DFT results

near-interfacial In_i defect in an a-HfO$_2$/a-InGaZn$_4$O$_7$ stack, 2.7 Å into the amorphous HfO2 from interface 1, bonded to 5 O at charge +3, bonded to 2 Hf + 3 O at charge +1 | HSE (remark: one site in one model; not converged with the cell's size; this method missed its lab check) | U_eff = E(q+1) + E(q−1) − 2E(q) at q = +2: -2.05 eV
O vacancy near the interface of amorphous SiO$_2$ on monolayer MoS$_2$, 6.5 Å from interface 2 in a-SiO$_2$, coordinated by 2 Si | HSE06+D3(BJ) (remark: one site in one model; a nearby site is lower; a lower state of another sort isn't counted; includes a wider rearrangement of the stack; not converged with the cell's size; this method missed its lab check) | U_eff = E(q+1) + E(q−1) − 2E(q) at q = +1: -3.00 eV
gallium vacancy near the heterointerface of pseudomorphic Al$_{0.5}$Ga$_{0.5}$N grown on GaN(0001), 1.6 Å inside GaN from its N-polar (000$\bar{1}$) interface with Al$_{0.5}$Ga$_{0.5}$N (interface 2), bonded to 4 N | TASK (remark: one site in one model; the defect moves or rebonds away from this site; not converged with the cell's size; a broken-symmetry spin state; the same calculation in HSE06 missed its lab check) | U_eff = E(q+1) + E(q−1) − 2E(q) at q = +2: -0.64 eV
V_N near the HfO$_2$/GaN(0001) interface, 1.5 Å inside GaN from its Ga-polar (0001) interface with HfO$_2$ (interface 1), bonded to 4 Ga | TASK (remark: one site in one model; not converged with the cell's size; the same calculation in HSE06 missed its lab check) | U_eff = E(q+1) + E(q−1) − 2E(q) at q = -1: 1.41 eV | U_eff = E(q+1) + E(q−1) − 2E(q) at q = -2: -0.21 eV
interstitial O near the interface of orthorhombic Hf0.5Zr0.5O2(100) on amorphous Al2O3, 4.1 Å into the amorphous Al2O3 from interface 1, bonded to 3 Al at charge 0, bonded to 3 Al at charge -2 | HISS (remark: one site in one model; the defect moves or rebonds away from this site; its depth differs with its charge; the same calculation in HSE06 missed its lab check) | U_eff = E(q+1) + E(q−1) − 2E(q) at q = -1: -1.27 eV
near-interfacial O_i defect in an a-HfO$_2$/a-InGaZnO$_4$ stack, inside the amorphous HfO$_2$ film, 5.5 Å off interface 2, +2 state bonded to 2 hafnium and 1 oxygen, -2 state bonded to 3 hafnium | TASK (remark: one site in one model; the defect moves or rebonds away from this site; not converged with the cell's size; its depth differs with its charge; the same calculation in HSE06 missed its lab check) | U_eff = E(q+1) + E(q−1) − 2E(q) at q = -1: -0.53 eV
oxygen interstitial in low-density a-InGaZnO$_4$ with a density of 5.24 g cm⁻³, at a site where it rests at charge 0 as a peroxide ion, with O bonded to Ga at 1.93 Å, Zn at 2.25 Å, In at 2.48 Å, and O bonded to Zn at 2.11 Å, In at 2.15 Å, Zn at 2.38 Å | HSE06 (relaxed in HSE06) (remark: a learned potential made the glass; not checked against measurements, and a related check on crystals missed; one site in one model; includes a lasting rearrangement of the glass; a lower form of another sort isn't counted) | effective electron–electron correlation energy U: -0.82 eV
self-trapped holes (a peroxide at charge +2) in amorphous In-Ga-Zn oxide (In:Ga:Zn = 1:1:2), average over sites at the VBM | HSE06 (relaxed in HSE06) (remark: a learned potential made the glass; not checked against measurements, and a related check on crystals missed) | effective electron–electron correlation energy U: -0.30 eV